DFT results

formula & symmetry & case & functional & result \\
\hline
sodium zirconium nitride NaZr2N3 & P-3m1, #164 & - & DFT (r2SCAN) & bulk modulus 140 GPa \\
NaNi34Zn23GaGe5 & Cmmm, #65 & - & DFT (r2SCAN) & shear modulus 69 GPa; Young's modulus 182 GPa \\
W2CoIr3 & P21/m & - & DFT (r2SCAN) & shear modulus 168 GPa; Young's modulus 432 GPa \\
CaB4O7 & Pmn21 & - & hybrid DFT (HSE06) & net magnetic moment 0.00 μB/atom \\
Y4ON(001) & P2_1/m, #11 & - & PET-MAD & adsorption energy of whole NH3 by a learned potential, which relaxed the structures -1.02 eV \\
Ac-Al compound AcAl2 & I4_1/amd, #141 & (114) surface plane & DFT (r2SCAN) & surface energy 1.14 J/m2 \\
YGe3 & Cmcm & (131) surface & DFT (LDA) & surface energy 1.09 J/m2 \\
Be(HCO3)2 & C2221 & - & r2SCAN+rVV10 & volume 9.6 Å³/atom \\
LiSrYbAlSbSe2 & R-3m, #166 & - & hybrid DFT (HSE06) & calculated least direct gap 1.86 eV; calculated band gap with spin-orbit coupling 1.16 eV \\
ordered Hf0.25Zr0.75C & Pm-3m, #221 & - & DFT (PBEsol) & shear modulus 175 GPa; Young's modulus 423 GPa \\
cadmium zinc fluoride CdZn2F6 & Pbcn, #60 & - & hybrid DFT (HSE06) & calculated band gap 5.77 eV \\
Mg5O4Te & P-421m & - & G0W0@r2SCAN, before the exciton & calculated band gap by G0W0, before the exciton 3.25 eV \\
RbSiF5 & P2_1/c, #14 & - & r2SCAN+rVV10 & volume 13.6 Å³/atom \\
hafnium iron arsenide HfFeAs & Pnma, #62 & - & DFT (r2SCAN) & largest atomic moment 2.47 μB; magnetisation 0.00 T; size of the spin polarisation at Fermi level 0.00 %; lead of parallel spins over the best other order -32 meV per magnetic atom \\
Lu3Y3MoAs2 & P-62m & - & DFT (PBEsol) & volume 23.6 Å³/atom \\
Al & P63/mmc & - & DFT (r2SCAN) & formation energy 0.01 eV/atom \\